Relaxed structures from a DFT study of Be on C's site next to Sn on C's site in C (Fd-3m)

They can include metastable forms, forms that only their symmetry keeps from distorting, and reference structures, such as a clean host or a free molecule. Many lattices were held, and may come from another functional. Learned potentials proposed many of the starting structures, and made any amorphous part.

A supercell with the defect (1 Be, 214 C and 1 Sn atoms, charge -1, net moment 1 μB), relaxed in HSE06:
216
Lattice="0 0 10.6793 0 -10.6793 0 10.6793 0 0" pbc="T T T"
Sn 0.301 -10.378 0.301
C 4.011 -10.237 0.442
C 7.557 -10.233 0.446
C 5.78 -8.451 0.443
C 2.26 -8.42 0.416
C 0.442 -6.669 0.442
C 4.017 -6.662 0.439
C 7.539 -6.652 0.447
C 2.229 -4.9 0.443
C 5.779 -4.901 0.444
C 9.341 -4.896 0.446
C 0.447 -3.123 0.446
C 4.028 -3.14 0.447
C 7.534 -3.146 0.449
C 5.784 -1.339 0.446
C 9.282 -8.395 0.469
C 2.285 -1.398 0.469
C 9.249 -1.431 0.553
C 3.116 -9.352 1.327
C 6.666 -9.343 1.336
C 1.328 -7.563 1.327
C 4.892 -7.564 1.333
C 8.411 -7.522 1.335
C 3.116 -5.788 1.333
C 6.661 -5.778 1.336
C 10.23 -5.782 1.337
C 1.337 -4.014 1.337
C 4.902 -4.018 1.336
C 8.447 -4.015 1.342
C 3.158 -2.269 1.335
C 6.664 -2.233 1.342
C 4.897 -0.449 1.337
C 10.223 -2.263 1.37
C 8.417 -0.457 1.37
C 10.053 -9.182 1.497
C 1.497 -0.626 1.497
C 5.78 -10.236 2.228
C 4.001 -8.458 2.221
C 7.544 -8.447 2.232
C 2.221 -6.679 2.221
C 5.778 -6.674 2.226
C 9.333 -6.66 2.232
C 0.444 -4.9 2.228
C 4.005 -4.902 2.226
C 7.557 -4.897 2.229
C 2.233 -3.135 2.233
C 5.782 -3.122 2.229
C 9.344 -3.14 2.249
C 4.019 -1.347 2.232
C 7.54 -1.335 2.248
C 2.259 -10.263 2.259
C 9.282 -10.21 2.284
C 0.417 -8.42 2.259
C 0.469 -1.398 2.285
C 1.328 -9.352 3.116
C 4.892 -9.346 3.115
C 3.11 -7.569 3.11
C 6.663 -7.561 3.118
C 10.231 -7.535 3.144
C 1.333 -5.788 3.115
C 4.891 -5.788 3.115
C 8.447 -5.781 3.121
C 3.118 -4.017 3.118
C 6.673 -4.007 3.118
C 10.231 -4.022 3.131
C 4.899 -2.233 3.121
C 8.449 -2.23 3.124
C 3.144 -0.448 3.144
C 6.658 -0.449 3.131
C 10.232 -0.447 3.13
C 8.411 -9.344 3.157
C 1.336 -2.269 3.157
C 0.442 -10.237 4.01
C 4.017 -10.24 4.017
C 7.539 -10.232 4.027
C 2.221 -8.458 4
C 5.778 -8.453 4.005
C 9.333 -8.447 4.019
C 0.44 -6.662 4.017
C 4.002 -6.678 4.001
C 7.558 -6.673 4.006
C 2.226 -4.902 4.005
C 5.782 -4.897 4.005
C 9.34 -4.9 4.013
C 0.447 -3.14 4.027
C 4.006 -3.121 4.006
C 7.562 -3.118 4.01
C 2.232 -1.347 4.019
C 5.78 -1.339 4.013
C 9.341 -1.339 4.012
C 3.116 -9.346 4.891
C 6.661 -9.343 4.901
C 10.23 -9.342 4.897
C 1.333 -7.564 4.891
C 4.891 -7.564 4.891
C 8.447 -7.558 4.898
C 3.115 -5.788 4.891
C 6.672 -5.784 4.895
C 10.232 -5.781 4.898
C 1.336 -4.018 4.901
C 4.895 -4.008 4.895
C 8.452 -4.006 4.897
C 3.121 -2.232 4.898
C 6.674 -2.228 4.897
C 10.234 -2.232 4.9
C 1.337 -0.449 4.897
C 4.898 -0.448 4.898
C 8.448 -0.446 4.9
C 2.229 -10.236 5.779
C 5.779 -10.235 5.778
C 9.341 -10.233 5.783
C 0.444 -8.451 5.779
C 4.005 -8.453 5.777
C 7.557 -8.45 5.782
C 2.226 -6.674 5.777
C 5.782 -6.674 5.782
C 9.34 -6.666 5.779
C 0.445 -4.9 5.779
C 4.006 -4.897 5.782
C 7.563 -4.894 5.785
C 2.23 -3.122 5.782
C 5.786 -3.117 5.785
C 9.343 -3.119 5.785
C 0.446 -1.339 5.783
C 4.013 -1.339 5.78
C 7.561 -1.337 5.785
C 1.337 -9.342 6.665
C 4.901 -9.343 6.661
C 8.447 -9.337 6.664
C 3.118 -7.561 6.662
C 6.673 -7.561 6.672
C 10.231 -7.548 6.657
C 1.336 -5.778 6.661
C 4.895 -5.784 6.671
C 8.452 -5.782 6.673
C 3.118 -4.007 6.672
C 6.675 -4.004 6.675
C 10.237 -4.019 6.66
C 1.342 -2.233 6.664
C 4.898 -2.228 6.673
C 8.454 -2.225 6.673
C 3.131 -0.449 6.657
C 6.66 -0.443 6.66
C 10.235 -0.444 6.67
C 4.028 -10.232 7.539
C 7.534 -10.23 7.533
C 2.233 -8.446 7.544
C 9.344 -8.43 7.539
C 0.447 -6.652 7.539
C 0.449 -3.145 7.534
C 2.249 -1.335 7.539
C 0.447 -10.233 7.556
C 5.782 -8.45 7.557
C 4.006 -6.673 7.558
C 7.562 -6.669 7.561
C 2.23 -4.897 7.557
C 5.786 -4.894 7.562
C 9.343 -4.894 7.56
C 4.01 -3.118 7.561
C 7.566 -3.114 7.565
C 5.785 -1.337 7.56
C 9.345 -1.334 7.552
C 3.158 -9.344 8.41
C 6.664 -9.338 8.446
C 10.223 -9.309 8.416
C 4.899 -7.558 8.446
C 8.449 -7.555 8.449
C 1.336 -7.522 8.41
C 3.121 -5.781 8.447
C 10.234 -5.779 8.447
C 1.342 -4.015 8.446
C 10.265 -2.258 8.422
C 3.124 -2.23 8.449
C 1.37 -0.457 8.417
C 4.9 -0.446 8.447
C 8.421 -0.415 8.421
C 6.673 -5.782 8.451
C 4.898 -4.006 8.451
C 8.454 -4.006 8.454
C 6.673 -2.226 8.454
C 9.249 -10.126 9.248
C 0.553 -1.43 9.249
C 2.285 -10.21 9.281
C 5.784 -10.233 9.34
C 0.469 -8.395 9.281
C 4.019 -8.447 9.332
C 7.539 -8.43 9.344
C 2.232 -6.66 9.332
C 5.78 -6.666 9.34
C 9.341 -6.667 9.34
C 0.446 -4.896 9.34
C 4.013 -4.899 9.34
C 7.561 -4.894 9.342
C 2.249 -3.14 9.344
C 5.785 -3.119 9.342
C 9.345 -3.128 9.345
C 4.012 -1.339 9.34
C 7.552 -1.334 9.345
Be 9.848 -0.831 9.847
C 1.497 -9.182 10.053
C 4.897 -9.342 10.23
C 8.417 -9.309 10.222
C 3.144 -7.535 10.231
C 6.658 -7.548 10.23
C 10.232 -7.549 10.232
C 1.337 -5.782 10.23
C 4.898 -5.781 10.231
C 8.448 -5.779 10.233
C 3.131 -4.022 10.23
C 6.66 -4.019 10.236
C 10.235 -4.009 10.235
C 1.37 -2.262 10.223
C 4.9 -2.232 10.233
C 3.13 -0.447 10.232
C 6.67 -0.444 10.235
C 8.421 -2.258 10.264
